Simulation summary

Within rev-vdW-DF2//r2SCAN+rVV10, HfCp2Cl2 adsorbed on α-cristobalite SiO2(101) with 2.4 OSiMe3 and 2.4 OH per nm² (molecular adsorption, coverage 0.61 nm⁻²) (remark: not checked against measurements; distant slab atoms move, so it may depend on the cell's size; one of several forms of this termination) is found to have a ΔE_ads (negative means binding) of -0.49 eV.
Within RPBE//rev-vdW-DF2, Ru(PhEt)(chd) adsorbed on Ru(0001) precovered with 7.5 NH per nm² (1.59 nm² cell, PhEt: ethylbenzene, chd: 1,3-cyclohexadiene) (remark: the same calculation in rev-vdW-DF2 missed its lab check on clean surfaces) is found to have a binding energy to the surface (negative if bound) of 0.35 eV.
Within HSE06-D3//r2SCAN+rVV10, BF3 on H-terminated Si(111), all top-layer Si dangling bonds capped by H (molecular adsorption, coverage 0.87 nm⁻²) (remark: not checked against measurements) is found to have a ΔE_ads (negative means binding) of -0.16 eV.
NH3 on fluorinated α-Al2O3(0001), bridging F density 15.3 × 10¹⁴ cm⁻² (molecular adsorption, coverage 0.73 nm⁻²) was studied in r2SCAN+rVV10 (remark: not checked against measurements), where its ΔE_ads (negative means binding) equals -0.19 eV.
acetylacetone (enol) adsorbed on amorphous HfO2 with 6.7 F per nm² (molecular adsorption, coverage 0.84 nm⁻²) was studied in RPA@PBEsol//r2SCAN+rVV10 (remark: not checked against measurements; one small patch, and a learned potential made the glass; the surface is metastable, as it has a lower form), where its ΔE_ads (negative means binding) equals -1.50 eV.